Computed values

[r²SCAN+U] Ti₂Mn₂BiSr₃O₁₂ (C2/m, no. 12): elastic stiffness constant C46 = -6.2 GPa
[r2SCAN] Sc2Pd2Si (C2/c): elastic stiffness constant C46 = 7.2 GPa